Computed values

Within PBE0-D3(BJ)//ωB97X-D3(BJ), the ligand-exchange pathway from WF6 + Al(CH3)2Cl to WClF5 + Al(CH3)2F in the gas phase (remark: not checked against measurements) is found to have a reaction enthalpy at 298 K of 15.0 kJ/mol. the gas-phase reaction SiI3OH → SiI2OH + I was studied in CCSD(T)//PBE0-D3(BJ) (remark: not checked against measurements), where its reaction enthalpy at 298 K equals 289.2 kJ/mol.